Within r2SCAN, ordered P-for-Ge substitution (1 per 16 Ge sites) in germanium in Fd$\bar{3}$m (Ge$_{15}$P (R3m), uncharged cell, stretched in the [111] direction with all other strains free to relax) is found to have a strain energy at 15% tensile strain of 145.6 meV atom⁻¹, a strain energy at 17.5% tensile strain of 187.7 meV atom⁻¹ and a strain energy at 20% tensile strain of 229.8 meV atom⁻¹. Ordered N-for-P substitution (1 per 8 P sites) in indium phosphide in F$\bar{4}$3m (neutral In$_8$P$_7$N supercell, space group F$\bar{4}$3m, (111)[11$\bar{2}$] shear, all other stress components relaxed) was studied in r2SCAN, where its stored elastic energy under 21% shear deformation equals 69.8 meV atom⁻¹, its stored elastic energy under 24.5% shear deformation equals 90.6 meV atom⁻¹, its stored elastic energy under 28% shear deformation equals 112.8 meV atom⁻¹, its stored elastic energy under 31.5% shear deformation equals 136.1 meV atom⁻¹, its stored elastic energy under 33.2% shear deformation equals 147.7 meV atom⁻¹ and its stored elastic energy under 35% shear deformation equals 158.7 meV atom⁻¹. aluminum arsenide in F$\bar{4}$3m (under uniaxial strain perpendicular to (100), in-plane lattice parameters fixed) was studied in r2SCAN, where its strain energy at 18% tensile strain equals 240.0 meV atom⁻¹, its strain energy at 21% tensile strain equals 318.6 meV atom⁻¹, its strain energy at 24% tensile strain equals 405.2 meV atom⁻¹, its strain energy at 27% tensile strain equals 498.5 meV atom⁻¹, its strain energy at 30% tensile strain equals 597.4 meV atom⁻¹ and its strain energy at 33% tensile strain equals 700.4 meV atom⁻¹. Within r2SCAN, ordered Y-for-Al substitution (1 per 4 Al sites) in aluminum nitride in P6$_3$mc (B4 (wurtzite) lattice, electrically neutral P3m1 cell of Al$_3$YN$_4$, layered ordering with all-Y (0001) planes, [$\bar{1}$2$\bar{1}$0] shear deformation on (10$\bar{1}$0), all other stresses held at zero) (remark: the cell distorts with no load, and only one orientation of that was followed; a plane has slipped, so the cell is no longer wurtzite) is found to have a stored elastic energy under 1.4% shear deformation of 0.8 meV atom⁻¹, a stored elastic energy under 3.5% shear deformation of 5.0 meV atom⁻¹, a stored elastic energy under 7% shear deformation of 19.7 meV atom⁻¹, a stored elastic energy under 10.5% shear deformation of 42.9 meV atom⁻¹, a stored elastic energy under 14% shear deformation of 73.1 meV atom⁻¹ and a stored elastic energy under 17.5% shear deformation of 108.3 meV atom⁻¹. Ru in P63/mmc (in biaxial tension in (11-20), equal strains in the plane, free along its normal) was studied in r2SCAN, where its energy relative to the unstrained crystal at 0.8% in-plane biaxial strain equals 3.6 meV atom⁻¹, its energy relative to the unstrained crystal at 2% in-plane biaxial strain equals 22.5 meV atom⁻¹, its energy relative to the unstrained crystal at 4% in-plane biaxial strain equals 86.5 meV atom⁻¹ and its energy relative to the unstrained crystal at 6% in-plane biaxial strain equals 184.9 meV atom⁻¹. NbN in Fm-3m (in shear on (110) along [001], other stresses relaxed) was studied in r2SCAN (remark: in r2SCAN the structure is unstable, or nearly so, even before it's strained; past the peak, where the crystal may have given way), where its stored elastic energy under 49% shear deformation equals 853.8 meV atom⁻¹. zirconium nitride in Fm$\bar{3}$m (under [110] uniaxial tensile stress) was studied in r2SCAN, where its strain energy at 1% tensile strain equals 1.3 meV atom⁻¹, its strain energy at 2.5% tensile strain equals 8.1 meV atom⁻¹, its strain energy at 5% tensile strain equals 31.2 meV atom⁻¹, its strain energy at 7.5% tensile strain equals 67.4 meV atom⁻¹, its strain energy at 10% tensile strain equals 114.9 meV atom⁻¹ and its strain energy at 12.5% tensile strain equals 171.9 meV atom⁻¹. Within r2SCAN, trimolybdenum silicide in Pm$\bar{3}$n (Cr$_3$Si structure, under uniaxial tensile stress along [110]) is found to have a strain energy at 15% tensile strain of 235.2 meV atom⁻¹ and a strain energy at 17.5% tensile strain of 297.7 meV atom⁻¹. Within r2SCAN, ZrB2 in P6/mmm (AlB2-type structure, in tension along [10-10], other stresses relaxed) is found to have a strain energy at 12.5% tensile strain of 172.8 meV atom⁻¹. Pd$_2$Al$_3$ in P$\bar{3}$m1 (Ni2Al3-type (D5₁₃), relaxed shear on (11$\bar{2}$0) along [0001]) was studied in r2SCAN (remark: the indices depend on the axes' setting, which may be turned 180° about c from the usual one), where its stored elastic energy under 1.4% shear deformation equals 0.7 meV atom⁻¹, its stored elastic energy under 3.5% shear deformation equals 4.4 meV atom⁻¹, its stored elastic energy under 7% shear deformation equals 17.2 meV atom⁻¹, its stored elastic energy under 10.5% shear deformation equals 37.9 meV atom⁻¹, its stored elastic energy under 14% shear deformation equals 65.3 meV atom⁻¹ and its stored elastic energy under 17.5% shear deformation equals 97.3 meV atom⁻¹.